Computed values

amorphous InGaZnO4 cooled from the melt at 270 K/ps, O atom (bonded to 3 In and 1 Zn; 3.20 Å from the defect) at an O vacancy holding one H (charge -1; as H on metal; the missing O was bonded to 1 In, 1 Ga and 1 Zn; nearest metals Zn at 1.6 Å, In at 2.0 Å, Ga at 2.5 Å, Zn at 3.1 Å and Zn at 3.5 Å) by LAK on r2SCAN geometries (remark: such values missed their lab check; a learned potential made the glass; it may ionize in a larger cell; metals trap two of the electrons, and in HSE06 such forms are almost never as stable as charge +1; includes a lasting rearrangement of the glass) → ¹⁷O QCC (C_Q) -1.33 MHz